DFT results

Task: estimate the DFT-PBE result for Ge4S2SeTe(010) surface [Cm, No. 8] (9.9 Å thick).
Answer: ionization potential (IP) 4.86 eV